Simulation summary

Heusler ZnNi2Ge, neutral missing Ge atom, periodic cell with 32 atoms; DFT-r2SCAN; mean radial shift ⟨Δr⟩ of the defect's first neighbours (negative if inward): 0.057 Å; largest atomic shift in the host crystal: 0.098 Å
ordered Mg0.5Zn0.5O (P3m1), neutral missing O atom (site 5 of 6), periodic cell with 48 atoms; DFT-r2SCAN; mean radial shift ⟨Δr⟩ of the defect's first neighbours (negative if inward): -0.034 Å; largest atomic shift in the host crystal: 0.121 Å
ordered Si0.5Ge0.5 (R-3m), neutral missing Ge atom, periodic cell with 64 atoms; DFT-PBEsol; mean radial shift ⟨Δr⟩ of the defect's first neighbours (negative if inward): -0.327 Å; largest atomic shift in the host crystal: 0.330 Å
GaBAs2 (R3m), neutral As-on-B antisite defect, periodic cell with 28 atoms; DFT-r2SCAN; mean radial shift ⟨Δr⟩ of the defect's first neighbours (negative if inward): 0.353 Å; largest atomic shift in the host crystal: 0.439 Å
Sn3ZnO4 (P-1), neutral Sn vacancy (site 2 of 3), 32-atom cell; PBE+D3(BJ); mean radial shift ⟨Δr⟩ of the defect's first neighbours (negative if inward): 0.134 Å; largest atomic shift in the host crystal: 0.509 Å
B2NP (P3m1), neutral P-on-N antisite defect, periodic cell with 36 atoms; DFT-PBE; mean radial shift ⟨Δr⟩ of the defect's first neighbours (negative if inward): 0.235 Å; largest atomic shift in the host crystal: 0.257 Å
Ga13C2 (R-3m), neutral C vacancy, 30-atom cell; DFT-PBEsol; mean radial shift ⟨Δr⟩ of the defect's first neighbours (negative if inward): -0.259 Å; largest atomic shift in the host crystal: 0.269 Å
MnKAs (P4/nmm), neutral missing K atom, periodic cell with 24 atoms; DFT-PBEsol; mean radial shift ⟨Δr⟩ of the defect's first neighbours (negative if inward): -0.028 Å; largest atomic shift in the host crystal: 0.126 Å